Compound & Symmetry & Theory & Result & experiment \\
\hline
C & P43212 & RPBE & calculated E_g 4.90 eV & C (diamond, Fd-3m): band gap 5.5 eV (300 K) \\
Fe2PtPd & Pmmm & PBEsol & net spin moment 1.62 μB per atom & - \\
ilmenite-type SnMgO3 & - & PBE & reciprocal of the direction-averaged inverse hole effective mass 1.850 m_0 & - \\
Ba2SiN2Cl2 & C2/m & PBE & elastic Debye temperature θ_D 210.4 K & - \\